Computed values

NaPoSe2(101) surface (I4_1/amd) (10.7-Å-thick slab) was studied in AM05, where its work function equals 3.73 eV.